Calculated properties

* cubic boron arsenide (space group F4̄3m, no. 216), under uniaxial compression along [100], all other stress components relaxed: HSE06 on r2SCAN geometries (remark: on a coarse k-mesh that may miss the band edges) energy gap Eg at the strain of maximum r2SCAN stress 0.00 eV
* cubic scandium nitride (space group Fm3̄m, no. 225), (111)[112̄] shear loading, all other σij = 0: r2SCAN (remark: past the first instability in r2SCAN; on a coarse k-mesh that may miss the band edges) energy gap Eg at the strain of maximum r2SCAN stress 0.00 eV
* cubic cadmium telluride (space group F4̄3m, no. 216), (111)[1̄1̄2] shear loading, all other σij = 0: HSE06 on r2SCAN geometries (remark: past the first instability in r2SCAN; on a coarse k-mesh that may miss the band edges) energy gap Eg at the strain of maximum r2SCAN stress 0.85 eV
* Bi2O2Se (space group I4/mmm), cleavage on the (101) plane, anti-ThCr2Si2-type structure, cut between atomic planes 1.10 Å apart, with Bi outermost on both sides: r2SCAN (remark: on a k-mesh that may miss the band edges) calculated energy gap Eg with the separation across the cleavage plane rigidly increased by 1.4 Å 0.58 eV, calculated energy gap Eg with the separation across the cleavage plane rigidly increased by 1.9 Å 0.63 eV, calculated energy gap Eg with the separation across the cleavage plane rigidly increased by 2.6 Å 0.71 eV, calculated energy gap Eg with the separation across the cleavage plane rigidly increased by 3.6 Å 0.78 eV